Relaxed structures from a DFT study of Ga on Al's site next to S on N's site in AlN (P63mc)

They can include metastable forms, forms that only their symmetry keeps from distorting, and reference structures, such as a clean host or a free molecule. Many lattices were held, and may come from another functional. Learned potentials proposed many of the starting structures, and made any amorphous part.

A supercell with the defect (79 Al, 1 Ga, 79 N and 1 S atoms, charge -1), relaxed in r2SCAN:
160
Lattice="-12.4285 0 0 6.2142 -5.3817 9.9579 -1.5536 13.4542 0" pbc="T T T"
Al -9.306 1.683 0.036
Al -3.132 1.837 0.001
Al -10.86 4.441 0
Al -7.766 4.466 0.002
Al -9.309 7.143 0.005
Al -9.418 12.617 0.033
Al -6.262 12.567 0.003
Al -1.533 9.646 0.082
Al -3.294 12.686 0.09
Ga -11.83 12.901 0.25
N -4.653 -0.895 1.901
N -1.589 -0.882 1.945
N -6.211 1.787 1.893
N -3.108 1.798 1.903
N -0.002 1.795 1.909
N -10.881 4.485 1.904
N -7.759 4.494 1.909
N -4.658 4.479 1.886
N -1.557 4.486 1.897
N -9.322 7.167 1.908
N -6.211 7.176 1.894
N -3.109 7.168 1.882
N 0 7.171 1.894
N -1.561 9.826 1.938
N -10.88 9.868 1.891
N -7.766 9.866 1.893
N -4.655 9.872 1.894
N -7.725 -0.912 1.972
N -9.313 1.836 1.975
N -10.915 -0.915 2.185
Al -10.867 0.912 2.547
Al -7.774 0.89 2.502
Al -4.664 0.895 2.493
Al -1.55 0.914 2.522
Al -9.321 3.606 2.499
Al -6.213 3.575 2.468
Al -3.105 3.588 2.486
Al -0.002 3.588 2.493
Al -10.881 6.271 2.483
Al -7.763 6.28 2.484
Al -4.658 6.268 2.464
Al -1.553 6.275 2.482
Al -9.325 8.976 2.466
Al -6.216 8.976 2.463
Al -3.124 8.951 2.501
Al 0.018 8.962 2.508
Al -1.588 11.643 2.532
Al -10.861 11.665 2.536
Al -7.75 11.657 2.503
Al -4.68 11.659 2.515
N -9.303 -1.809 4.435
N -6.198 -1.794 4.399
N -3.114 -1.792 4.397
N -0.045 -1.815 4.43
N -7.766 0.899 4.409
N -4.656 0.89 4.395
N -1.554 0.899 4.414
N 1.545 0.928 4.445
N -9.33 3.605 4.401
N -6.211 3.57 4.36
N -3.099 3.581 4.378
N -0.006 3.595 4.399
N -7.764 6.281 4.399
N -4.647 6.264 4.35
N -1.551 6.275 4.375
N 1.539 6.277 4.38
N -9.329 8.973 4.358
N -6.211 8.984 4.352
N -3.113 8.96 4.379
N 0.004 8.963 4.396
Al 1.541 -0.901 4.937
Al -7.76 4.46 4.935
Al -4.66 4.467 4.944
Al -9.346 7.191 4.93
Al -6.178 7.195 4.911
Al -7.756 -0.901 4.985
Al -4.658 -0.904 5
Al -1.569 -0.901 5.008
Al -9.318 1.803 4.984
Al -6.21 1.784 4.979
Al -3.109 1.793 4.99
Al -0.007 1.806 5.005
Al -1.559 4.489 4.986
Al 1.547 4.49 4.985
Al -3.102 7.17 4.961
Al -0.009 7.173 4.986
Al -7.775 9.868 4.95
Al -4.657 9.869 4.97
Al -1.558 9.856 4.982
Al 1.556 9.862 4.992
N -6.245 -3.585 6.824
N -3.091 -3.587 6.842
N -4.668 4.444 6.815
N -7.758 4.461 6.831
N -9.341 7.188 6.827
N -6.17 7.198 6.783
N -3.097 7.182 6.832
N 0.019 -3.587 6.86
N 3.103 -3.593 6.883
N -7.764 -0.897 6.884
N -4.655 -0.913 6.895
N -1.563 -0.899 6.899
N 1.548 -0.893 6.862
N -6.208 1.778 6.878
N -3.108 1.787 6.884
N -0.011 1.805 6.9
N 3.111 1.8 6.887
N -1.563 4.492 6.886
N 1.553 4.492 6.889
N -0.008 7.172 6.882
Al -7.741 6.295 7.164
Al 3.101 -1.788 7.448
Al 1.549 0.896 7.45
Al -4.638 6.248 7.408
Al -6.224 8.998 7.418
Al -3.093 8.973 7.444
Al -6.216 -1.808 7.475
Al -3.105 -1.824 7.507
Al 0.002 -1.796 7.459
Al -7.766 0.891 7.463
Al -4.654 0.879 7.476
Al -1.559 0.891 7.482
Al -6.203 3.573 7.452
Al -3.117 3.586 7.476
Al -0.01 3.599 7.481
Al 3.112 3.592 7.458
Al -1.579 6.291 7.496
Al 1.548 6.289 7.464
Al -0.003 8.969 7.472
Al 3.106 8.978 7.46
N -4.74 -4.251 9.224
N -4.495 6.082 9.209
N -1.465 -4.437 9.3
N 1.568 -4.477 9.371
N 4.616 -4.434 9.365
N -6.244 -1.756 9.373
N -3.084 -1.82 9.4
N 0.014 -1.781 9.364
N 3.095 -1.769 9.356
N -4.644 0.861 9.373
N -1.543 0.882 9.378
N 1.542 0.902 9.357
N 4.652 0.901 9.366
N -6.197 3.512 9.357
N -3.084 3.529 9.374
N -0.001 3.601 9.377
N 3.096 3.568 9.363
N -1.572 6.301 9.386
N 1.522 6.294 9.367
S -7.614 6.371 9.4
Al 0.017 -3.575 9.943
Al 1.547 -0.886 9.944
Al -0.007 1.8 9.948
Al 3.09 1.772 9.942
Al -4.64 4.439 9.938
Al -1.574 4.507 9.95
Al -6.238 -3.551 9.952
Al 4.648 -0.886 9.954
Al -6.193 1.737 9.953
Al 1.552 4.497 9.956

A supercell with the defect (80 Al, 79 N and 1 S atoms, charge +1), relaxed in r2SCAN:
160
Lattice="-12.4285 0 0 6.2142 -5.3817 9.9579 -1.5536 13.4542 0" pbc="T T T"
Al -12.429 1.787 0.005
Al -6.217 1.796 0.011
Al -3.109 1.801 0.016
Al -4.661 4.483 0.002
Al -6.208 7.17 0.002
Al -3.113 7.171 0.002
Al -7.767 9.872 0.011
Al -4.661 9.867 0.004
Al -1.554 9.871 0.01
Al -12.425 12.559 0.009
Al -9.323 12.558 0.011
Al -6.212 12.561 0.007
Al -3.111 12.557 0.005
N -10.874 4.44 1.829
N -9.284 7.198 1.829
N -0.037 7.198 1.829
N -10.873 -0.901 1.904
N -7.768 -0.902 1.906
N -4.657 -0.892 1.903
N -1.558 -0.898 1.9
N -9.318 1.784 1.897
N -6.216 1.795 1.907
N -3.107 1.799 1.909
N 0 1.785 1.902
N -7.773 4.486 1.901
N -4.661 4.483 1.902
N -1.548 4.487 1.902
N -6.21 7.175 1.897
N -3.111 7.176 1.897
N -10.875 9.859 1.9
N -7.763 9.871 1.905
N -4.661 9.869 1.901
N -1.557 9.87 1.903
Al -10.875 6.278 2.07
Al -10.873 0.891 2.488
Al -7.764 0.891 2.49
Al -4.66 0.9 2.494
Al -1.559 0.893 2.488
Al -9.32 3.575 2.474
Al -6.215 3.587 2.492
Al -3.106 3.59 2.494
Al 0 3.576 2.476
Al -7.761 6.282 2.475
Al -4.661 6.276 2.482
Al -1.56 6.283 2.475
Al -9.314 8.975 2.478
Al -6.211 8.97 2.486
Al -3.11 8.971 2.486
Al -0.007 8.975 2.479
Al -10.874 11.657 2.492
Al -7.762 11.666 2.489
Al -4.663 11.661 2.493
Al -1.557 11.666 2.486
S 1.553 6.277 4.329
N -9.321 -1.797 4.39
N -6.2 -1.775 4.389
N -3.113 -1.795 4.394
N -0.009 -1.773 4.384
N -7.752 0.88 4.39
N -4.659 0.904 4.395
N -1.572 0.886 4.388
N 1.555 0.89 4.39
N -9.299 3.537 4.383
N -0.022 3.538 4.384
N -6.216 3.586 4.394
N -3.105 3.59 4.395
N -7.721 6.282 4.384
N -4.66 6.271 4.38
N -1.601 6.284 4.384
N -9.292 9.015 4.387
N -6.21 8.968 4.39
N -3.11 8.972 4.391
N -0.03 9.016 4.388
Al -7.763 -0.907 4.975
Al -4.654 -0.884 4.985
Al -1.565 -0.898 4.976
Al 1.554 -0.902 4.979
Al -9.299 1.746 4.976
Al -0.022 1.746 4.975
Al -6.211 1.791 4.982
Al -3.111 1.797 4.983
Al -7.766 4.481 4.981
Al -4.661 4.482 4.974
Al -1.555 4.483 4.982
Al -6.175 7.177 4.98
Al -3.147 7.179 4.98
Al -7.738 9.907 4.977
Al -4.662 9.869 4.979
Al -1.582 9.911 4.98
Al 1.553 9.873 4.988
Al 1.554 4.201 5.08
Al -9.082 7.316 5.082
Al -0.24 7.318 5.083
N -6.212 -3.59 6.875
N -3.107 -3.594 6.875
N -0.002 -3.584 6.88
N 3.107 -3.592 6.885
N -7.77 -0.904 6.871
N -4.659 -0.894 6.892
N -1.552 -0.901 6.871
N 1.553 -0.901 6.878
N -6.213 1.793 6.89
N -3.107 1.795 6.89
N 0.001 1.79 6.873
N 3.107 1.79 6.874
N -7.775 4.489 6.878
N -4.661 4.491 6.87
N -1.546 4.49 6.879
N 1.554 4.453 6.92
N -9.297 7.191 6.922
N -6.212 7.174 6.879
N -3.109 7.175 6.879
N -0.025 7.193 6.923
Al -6.22 -1.797 7.458
Al -3.099 -1.802 7.456
Al -0.001 -1.791 7.474
Al 3.106 -1.793 7.471
Al -7.773 0.886 7.456
Al -4.66 0.898 7.476
Al -1.548 0.888 7.457
Al 1.554 0.891 7.469
Al -6.213 3.597 7.454
Al -3.108 3.599 7.454
Al -0.018 3.572 7.498
Al 3.125 3.572 7.498
Al -7.748 6.271 7.501
Al -4.66 6.279 7.476
Al -1.572 6.272 7.502
Al 1.553 6.278 7.468
Al -6.212 8.969 7.472
Al -3.107 8.97 7.473
Al -0.003 8.995 7.504
Al 3.109 8.992 7.502
N -3.092 -1.808 9.35
N -1.537 0.889 9.349
N 4.645 0.889 9.349
N -6.217 3.608 9.348
N -3.104 3.608 9.349
N -4.661 -4.486 9.369
N -1.549 -4.489 9.371
N 1.554 -4.477 9.388
N 4.656 -4.481 9.386
N -6.228 -1.807 9.351
N 0.001 -1.795 9.372
N 3.106 -1.794 9.37
N -4.66 0.897 9.41
N 1.554 0.895 9.367
N -0.005 3.585 9.383
N 3.112 3.585 9.383
N -7.766 6.28 9.385
N -4.66 6.281 9.372
N -1.555 6.28 9.386
N 1.552 6.278 9.362
Al -4.66 -0.948 9.895
Al -6.257 1.819 9.895
Al -3.064 1.819 9.895
Al -3.102 -3.598 9.955
Al -1.551 -0.9 9.954
Al 4.658 -0.9 9.954
Al -4.661 4.488 9.954
